Simulation summary

r²SCAN+rVV10 gives Cu(111) slab, initially bare, with F surface coverage of 1.5 atoms per square nanometre (surface unit cell of 0.66 nm²) (remark: this method missed its lab check on level shifts) a work function of 5.15 eV and a change in work function from the unmodified surface of 0.20 eV.

r²SCAN+rVV10 predicts that an inhibitor layer of imidazole (bound by imidazole → C3H3N2* + ½ H2) on bare Mo(110) (1.54 nm² cell, 0.7 molecules per nm²) has a work function of 3.94 eV.

r²SCAN+rVV10 predicts that a pseudomorphic Rh film on Ni(100) (1 monolayer) has a work function of 5.27 eV, a shortest distance from the first layer to substrate Ni of 2.58 Å, a Bader charge per atom of the first layer of -0.12 e, a magnitude of the top layer's Hirshfeld spin moment per atom of 0.82 μB and a top layer's d-band centre relative to the Fermi level of -2.17 eV.

rev-vdW-DF2 predicts that an N,N'-dimethylacetamidinate (Me-amd) adlayer on Ni/Si-terminated NiSi(111) (1.54 nm² cell, Me-amd: N,N'-dimethylacetamidinate) (remark: a forced packing, past saturation) has a work function (4.5 per nm²) of 1.88 eV and a mean Bader charge per adsorbate (4.5 per nm²) of -0.84 e.